DFT results

Formula & Symmetry & Functional & Product of λ and the phonons' mean square energy [meV²] & Logarithmic mean energy of the phonons that couple [meV] \\
\hline
Lu3S4 & I4/mmm & GGA-PBEsol & 133 & 17.2 \\